[B2GP-PLYP-D3(BJ)//ωB97X-D3(BJ)] gas-phase dissociation InBr3(py) → InBr2(py) + Br, py: pyridine (remark: not checked against measurements): bond dissociation energy at 0 K = 3.50 eV
[B2GP-PLYP-D3(BJ)//ωB97X-D3(BJ)] reaction CF3OO(g) → CF3O(g) + O(g), parent molecule: trifluoromethylperoxyl radical (remark: not checked against measurements): bond dissociation energy at 0 K = 2.43 eV